DFT results

Formula  System  Method  Remark  Result
Ga2O3 in the amorphous phase  Ga atom (bonded to 5 O at 1.87 to 2.01 Å) (the lower in coupling of 2 such), defect-free, melt-quenched sample 2  HSE06 on r2SCAN geometries  such values missed their lab check; a learned potential made the glass  ⁷¹Ga quadrupolar coupling constant C_Q 20.6 MHz
amorphous InGaZnO4 generated with a cooling rate of 3 K/ps  Ga atom (bonded to 4 O; 2.78 Å from the defect) at an O vacancy holding one H (charge -1; as H on metal; the missing O was bonded to 3 In; nearest metals In at 1.9 Å, In at 1.9 Å, In at 2.0 Å, Zn at 2.9 Å and Ga at 3.5 Å)  LAK on r2SCAN geometries  such values missed their lab check; a learned potential made the glass; metals trap two of the electrons, and in HSE06 such forms are almost never as stable as charge +1; includes a lasting rearrangement of the glass  ⁷¹Ga quadrupolar coupling constant C_Q 16.1 MHz
amorphous In-Ga-Zn oxide (In:Ga:Zn = 1:3:2)  Ga atom (with a share of the trapped electrons; neighbours O at 1.83, 1.88 and 1.89 Å; nearest metal In at 2.57 Å; 2.67 Å from the defect) at an O vacancy holding one H (charge -1; as H on metal; the missing O was bonded to 2 Ga and 1 Zn; nearest metals Zn at 1.9 Å, Ga at 2.0 Å, Ga at 2.7 Å, Ga at 3.2 Å and In at 3.4 Å)  LAK on r2SCAN geometries  such values missed their lab check; a learned potential made the glass; metals trap two of the electrons, and in HSE06 such forms are almost never as stable as charge +1  ⁷¹Ga quadrupolar coupling constant C_Q -16.0 MHz; EFG tensor asymmetry 0.53